As4Ca3Cd2Cu2 in P-3m1, (11-20) in-plane biaxial strain of -0.75%; r²SCAN; out-of-plane strain ε⊥ for the (11-20) orientation: 0.412 %